## hexagonal Hf₄AlC₂Bi (space group #187)
DFT-r2SCAN results
perceptual lightness L*: 77
CIELAB red-green coordinate a*: -3
color parameter b*: 9
C* (CIELAB color): 10